Computed values

crystal	symmetry	method	result
Mn₄(C₂O₄)(PO₄)₂·2H₂O	P2₁/c, No. 14	r2SCAN+U+rVV10	elastic stiffness constant C44 24.1 GPa; elastic stiffness constant C55 31.8 GPa; elastic stiffness constant C66 15.4 GPa; elastic stiffness constant C15 0.4 GPa; elastic stiffness constant C25 -2.7 GPa; elastic stiffness constant C35 1.8 GPa
Ba₂FeInO₅	Cmc2₁, No. 36	r2SCAN+U	elastic stiffness constant C11 178 GPa; elastic stiffness constant C12 60.7 GPa; elastic stiffness constant C13 50.2 GPa; elastic stiffness constant C22 95.4 GPa; elastic stiffness constant C23 74.1 GPa; elastic stiffness constant C33 102 GPa
zinc phosphate	P2₁/c, No. 14	r2SCAN	elastic stiffness constant C11 180 GPa; elastic stiffness constant C12 84.0 GPa; elastic stiffness constant C13 35.1 GPa; elastic stiffness constant C22 137 GPa; elastic stiffness constant C23 71.8 GPa; elastic stiffness constant C33 123 GPa
MoRu₂	C2/m, No. 12	r2SCAN	elastic stiffness constant C46 -4.1 GPa
NiMn₂Fe₃(PO₄)₆	P1, No. 1	r2SCAN+U	elastic stiffness constant C11 170 GPa; elastic stiffness constant C12 104 GPa; elastic stiffness constant C13 68.1 GPa; elastic stiffness constant C22 201 GPa; elastic stiffness constant C23 91.0 GPa; elastic stiffness constant C33 172 GPa
Dy₂HfS₅	Pnma, No. 62	r2SCAN	elastic stiffness constant C44 56.0 GPa; elastic stiffness constant C55 53.8 GPa; elastic stiffness constant C66 52.8 GPa
Ba2Ca2Mg	I4/mmm	r2SCAN	elastic stiffness constant C11 23.3 GPa; elastic stiffness constant C12 8.3 GPa; elastic stiffness constant C13 12.7 GPa; elastic stiffness constant C33 18.5 GPa; elastic stiffness constant C44 14.9 GPa; elastic stiffness constant C66 13.0 GPa
Na₂MnGeO₄	Pc, No. 7	r2SCAN+U	elastic stiffness constant C44 32.2 GPa; elastic stiffness constant C55 34.4 GPa; elastic stiffness constant C66 21.8 GPa; elastic stiffness constant C15 -0.1 GPa; elastic stiffness constant C25 -0.8 GPa; elastic stiffness constant C35 0.3 GPa
La₂CuSn₄	Amm2, No. 38	r2SCAN	elastic stiffness constant C44 41.3 GPa; elastic stiffness constant C55 46.3 GPa; elastic stiffness constant C66 47.1 GPa
CaMg3Ga	P21/m	r2SCAN	elastic stiffness constant C44 41.9 GPa; elastic stiffness constant C55 24.1 GPa; elastic stiffness constant C66 31.8 GPa; elastic stiffness constant C15 3.8 GPa; elastic stiffness constant C25 -2.0 GPa; elastic stiffness constant C35 -2.9 GPa
CaY₂ZrAs₄	P2/m, No. 10	r2SCAN	elastic stiffness constant C46 18.0 GPa
Ge₂S₅	P1̄, No. 2	r2SCAN+rVV10	elastic stiffness constant C44 7.6 GPa; elastic stiffness constant C55 5.6 GPa; elastic stiffness constant C66 7.7 GPa; elastic stiffness constant C14 -0.5 GPa; elastic stiffness constant C15 1.4 GPa; elastic stiffness constant C16 2.0 GPa